disordered RuO2/Ru(0001) with 3.8 OH nm⁻², a stand-in for ruthenium's native oxide, reaction O-H* + CoCp2 → O-Co(C5H5)* + CpH (CoCp2 = bis(cyclopentadienyl)cobalt), 1.57 nm² supercell by r2SCAN+rVV10 (remark: one patch of a glass that a learned potential made) → r(Co–O) for the bond formed, product structure 1.83 Å